Simulation summary

compound; space group; case; functional; remark; net magnetization [μB per atom]
Cs₂CuMnI₂Cl₄; Fmmm, #69; -; LDA+U; -; 0.40
Cs₂NiCl₅; I4mm, #107; -; PBEsol+SOC; -; 0.12
zircon-type HoVO₄; -; (110) surface, 5.0 Å thin film; r2SCAN; -; 0.67
Na₃FeSiCO₇; P2₁/m, #11; -; BEEF-vdW; not the ground state; 0.38